PBEsol predicts that (0001) cleavage through a layer of substitutional Fe on Co sites in Co [No. 194] (Fe coverage 4.78 atoms nm⁻² or 1 per 4 primitive 1×1 cells, no net cell charge, cleavage through a 1.98 Å interlayer gap) (remark: not checked against measurements) has a rigid ΔW_sep per Fe atom (doped minus pure crystal) of -0.05 eV, a theoretical cohesive strength for rigid-block separation of 36.0 GPa and a relative change in cohesive strength (peak traction) vs. the pure crystal of -0.8 %.